When the elementary step Mo(CO)(NO)* + * → Mo(NO)* + CO* on Mo(111) is calculated with optB88-vdW//rev-vdW-DF2 (remark: this method puts whole depositions too far uphill), the reaction energy (each species adsorbed separately) is 0.24 eV.
When the surface reaction cyclo[BBB](ads) → BBB(ads) on Ru(0001) is calculated with rev-vdW-DF2 (remark: not checked against measurements), the reaction energy (each species adsorbed separately) is -0.88 eV.
When AlH(CH3)2(ads) → Al(CH3)2(ads) + H(ads) on RhAl(110) with mixed Al/Rh termination is calculated with rev-vdW-DF2 (remark: this method puts whole depositions too far uphill; a bond is so stretched that an adsorbate may be little more than its pieces), the reaction energy (each species adsorbed separately) is 0.02 eV.
We ran r²SCAN+rVV10//rev-vdW-DF2 on the breakdown of surface-bound Al(N(CH3)2)Br2 into AlBr2 and N(CH3)2 adsorbates on the aluminum-terminated (110) face of γ-phase TiAl (remark: this method puts whole depositions too far uphill; the slab's lower magnetic state isn't used) and found that its reaction energy (each species adsorbed separately) is 0.37 eV.
We ran r²SCAN+rVV10 on the reaction Si-H* + SiHCl3 → Si-SiHCl2* + HCl on (110) face of silicon in which every outermost atom carries one hydrogen atom (supercell area of 1.25 nm²) (remark: not checked against measurements) and found that its reaction energy (from the separated reactants to the adsorbed products) is 0.59 eV, its reaction energy (from the separated reactants to the separated products) is 0.82 eV, its reaction energy (from the separated reactants to the separated products, with the surface annealed) is 0.70 eV and its desorption energy of the gaseous product is 0.23 eV.
We ran rev-vdW-DF2 on the reaction MoO2(NH)Br2* → MoO2Br2* + NH* on Mo/N-terminated β-Mo2N(001) (remark: this method puts whole depositions too far uphill) and found that its reaction energy (each species adsorbed separately) is -1.42 eV.
We ran optB88-vdW//rev-vdW-DF2 on the reaction Rh(EtCp)(cod)* + O* → Rh(cyclo[C(CHCH3)CHCHCHCH])(cod)* + OH* on Rh(111) (cod: 1,5-cyclooctadiene) (remark: this method puts whole depositions too far uphill) and found that its reaction energy (each species adsorbed separately) is -1.52 eV.
We ran rev-vdW-DF2 on *MoH2 → *MoH + *H on Mo3Si(110) (Si-terminated) (remark: this method puts whole depositions too far uphill) and found that its reaction energy (each species adsorbed separately) is 0.16 eV.
When the reaction O-H* + Mo(NtBu)2(NMe2)2 → O-Mo(NtBu)2(NMe2)* + HNMe2 (Mo(NtBu)2(NMe2)2 = bis(tert-butylimido)bis(dimethylamido)molybdenum) at a full inhibitor layer of bis(dimethylamino)dimethylsilane (bound by SiMe2(NMe2)2 + H* → SiC4H12N* + C2H7N; 2.1 per nm²), less one molecule per cell, on amorphous SiO2 surface with an OH density of 4.1 nm⁻² (supercell area of 1.45 nm²) is calculated with optB88-vdW//r²SCAN+rVV10 (remark: not checked against measurements; one patch of a glass that a learned potential made; the reference layer relaxed to a lower form; the slab has a lower form), the reaction energy (from the separated reactants to the adsorbed products) is -1.62 eV and the reaction energy (from the separated reactants to the separated products) is -1.01 eV.
When the ligand transfer O* + MoF6 → O-MoF5* + F*, which hands F to a top Al atom (originally bonded to 3 O) on α-Al2O3 (0001), clean surface (cell area 1.37 nm²) is calculated with RPBE//r²SCAN+rVV10 (remark: not checked against measurements; other bonds change too), the reaction energy (from the separated reactants to the product) is -2.92 eV.
When the reaction MoCl5 → MoCl4* + Cl* at a full inhibitor layer of butylphosphonic acid (bound by BuPO3H2 + OH* → PC4H10O3* + H2O; 1.4 per nm²) on amorphous WO3 with an OH density of 4.1 nm⁻², as a model of native W oxide (supercell area of 1.46 nm²) is calculated with rev-vdW-DF2//r²SCAN+rVV10 (remark: not checked against measurements; in the adsorbed product the ligand only bridges to the surface; one patch of a glass that a learned potential made), the reaction energy (from the separated reactants to the adsorbed products) is -0.42 eV.
When the reaction Br* + H* → HBr (ligand's removal by adsorbed hydrogen; following HBr → Br* + H*) on uncovered Ir(111) surface (surface supercell of 1.02 nm²) is calculated with rev-vdW-DF2//r²SCAN+rVV10 (remark: not checked against measurements), the reaction energy (to the separated products) is 1.71 eV, the reaction energy (to the adsorbed products, before desorption) is 1.36 eV and the desorption energy of the gaseous product is 0.34 eV.